SnSb3 (R-3m), (0001) surface | r²SCAN+rVV10 | surface energy per unit area 0.37 J m⁻²
Ru$_7$B$_3$(21$\bar{3}$1) surface (P6$_3$mc, hexagonal) | GGA-PBEsol | surface energy per unit area 3.02 J m⁻²
BaHg$_{12}$Cd$_{11}$O$_{24}$(010) surface (C2/m, monoclinic) | r²SCAN | surface energy per unit area 0.60 J m⁻²
Tb$_3$AlC(310) surface (Pm$\bar{3}$m, cubic) | r²SCAN | surface energy per unit area 1.34 J m⁻²
Zn$_2$SiO$_5$(110) surface (Imm2, orthorhombic) | r²SCAN | surface energy per unit area 1.06 J m⁻²
La$_7$GaTi$_8$Sb$_8$O$_{48}$(11$\bar{2}$0) surface (P312, trigonal) | GGA-PBEsol | surface energy per unit area 1.53 J m⁻²
antiperovskite Nd3PbN (Pm-3m), (110) surface | r²SCAN | surface energy per unit area 0.98 J m⁻²
NbMoNi6 (Pmm2), (100) surface, no spin | r²SCAN | surface energy per unit area 2.45 J m⁻²
hcp Co (P63/mmc), (0001) surface | r²SCAN | surface energy per unit area 2.18 J m⁻²; vs experiment: Co (β (HCP), P63/mmc): mean surface energy = 2.1 J/m²
KNa2Sb (Fm-3m), (111) surface | r²SCAN+rVV10 (remark: may be polar) | surface energy per unit area 0.55 J m⁻²
LiLa$_2$RuO$_6$(11$\bar{3}$) surface (P2$_1$/c, monoclinic) | r²SCAN | surface energy per unit area 1.16 J m⁻²
BaCu$_4$As$_2$(11$\bar{2}$6) surface (R$\bar{3}$m, rhombohedral) | GGA-PBEsol | surface energy per unit area 0.84 J m⁻²
Hf$_2$GeN(20$\bar{2}$1) surface (P6$_3$/mmc, hexagonal) | r²SCAN | surface energy per unit area 1.62 J m⁻²
pyrochlore Lu$_2$Ru$_2$O$_7$(211) surface | r²SCAN (remark: may be polar) | surface energy per unit area 1.81 J m⁻²
HoNi4Zn8 (I4/mmm), (101) surface, no spin | r²SCAN | surface energy per unit area 1.58 J m⁻²
Zr$_2$Se$_2$S(001) surface (C2/m, monoclinic) | r²SCAN | surface energy per unit area 0.52 J m⁻²
zirconium nitride fluoride(100) surface (P2$_1$/c, monoclinic) | r²SCAN | surface energy per unit area 0.82 J m⁻²
Zr$_5$NiGe$_3$(11$\bar{2}$2) surface (P6$_3$/mcm, hexagonal), no spin | r²SCAN | surface energy per unit area 1.69 J m⁻²
Na$_2$PdBr$_6$(11$\bar{3}$) surface (P2$_1$/c, monoclinic) | r²SCAN+rVV10 | surface energy per unit area 0.25 J m⁻²
TaTc(211) surface (Pm$\bar{3}$m, cubic) | r²SCAN | surface energy per unit area 3.42 J m⁻²
La$_3$Pd$_6$Ga$_2$(310) surface (Im$\bar{3}$m, cubic) | r²SCAN | surface energy per unit area 1.19 J m⁻²
La$_3$AgSiS$_7$(10$\bar{1}$0) surface (P6$_3$, hexagonal) | r²SCAN+rVV10 | surface energy per unit area 0.79 J m⁻²
La$_{32}$N$_{31}$Se(100) surface (Pm$\bar{3}$m, cubic) | r²SCAN | surface energy per unit area 0.57 J m⁻²
β′-MoO3 (P21/c), (001) surface | r²SCAN+U | surface energy per unit area 0.29 J m⁻²